Computed values

Q: What does PBE0-D3(BJ)//ωB97X-D3(BJ) give for Mo(C6H6)(CO)2 + HCl → MoH(C6H6)Cl(CO)2 (gas phase, oxidative addition) (remark: the same calculation in ωB97M-V missed its lab check on transition metals' reaction enthalpies; the path may end in a higher isomer of the product)?
A: The reaction enthalpy ΔH_r (298 K) is -147.5 kJ/mol.

Task: estimate the DFT (r2SCAN) result for an In atom (bonded to 4 O; to 5 O without the defect; 2.88 Å from the defect) at an O vacancy holding two H (charge +2; as one H on metal and a hydroxyl; the missing O was bonded to 1 In, 1 Ga and 1 Zn; nearest metals Zn at 1.9 Å, Ga at 2.1 Å, In at 2.9 Å, Ga at 3.3 Å and Ga at 3.3 Å) in amorphous In-Ga-Zn-O (In:Ga:Zn = 1:2:1) (remark: not checked against measurements; a learned potential made the glass; without the cell's charged background, about 0.2 eV higher per unit of positive charge; with the core hole its sign may differ).
Answer: initial-state In 1s core-level shift (CLS) from the mean In binding energy in the defect-free film 0.97 eV and initial-state ΔBE(In 1s) vs. the same atom without the defect 0.32 eV

Task: estimate the ωB97M-V//ωB97X-D3(BJ) result for the gas-phase dissociative electron attachment e⁻ + Co(MeCp)(chd) → Co(MeCp)⁻ + chd (chd: 1,3-cyclohexadiene) (remark: not checked against measurements).
Answer: minimum energy thermochemically required for the reaction at 0 K 1.70 eV

Task: estimate the ωB97X-D3(BJ) result for the transition state of the gas-phase abstraction MoH2(EtCp)2 + CH3 → MoH(EtCp)2 + CH4 (on the doublet surface).
Answer: bond-breaking Mo···H distance 1.70 Å, Mayer bond order of the scissile molybdenum–hydrogen bond 0.75, C-H distance (forming bond) 1.98 Å and Mayer bond index for the forming C-H bond 0.17